Computed values

At the DFT (PBEsol) level, ordered SrSb0.5As2.5 (Cm, no. 8) shows a S-wave velocity of the polycrystalline material of 1.951 km/s and a Debye temperature ΘD from the average sound velocity of 218.6 K.

At the DFT (PBEsol) level, V3Co4Zn (R-3m) shows a S-wave velocity of the polycrystalline material of 3.225 km/s and a Debye temperature ΘD from the average sound velocity of 477.1 K.

At the MACE-MPA-0 (machine-learned potential) level, Be3CdSe2Te2 (Fmm2, no. 42) shows a S-wave velocity of the polycrystalline material of 2.501 km/s and a Debye temperature ΘD from the average sound velocity of 292.1 K.

At the MACE-MPA-0+D3(BJ) (machine-learned potential) level, ordered Cd0.5Hg0.5Se0.25S0.75 (C2, no. 5) shows a S-wave velocity of the polycrystalline material of 1.389 km/s and a Debye temperature ΘD from the average sound velocity of 156.8 K.